{"compound": "Se5 Ta1 Te1 Zr2", "space_group": "Cm", "method": "rVV10", "volume [Å³/atom]": 25.9}
{"compound": "Zr-In compound Zr2In", "space_group": "P6_3/mmc", "system": "neutral zirconium monovacancy (VZr) (14-fold site), cell size N_atoms = 36", "method": "N12", "density of states within about 0.4 eV of the Fermi level [states/eV per atom]": 1.026}
{"compound": "V-Cr-Pd compound VCr2Pd", "space_group": "Ama2", "method": "PBEsol", "energy of formation [eV/atom]": 0.07}
{"compound": "(11-20) Bi1 K1 S1 Se1 surface", "space_group": "R3m", "system": "8.3 Å thick", "method": "LDA", "ionization energy [eV]": 4.66}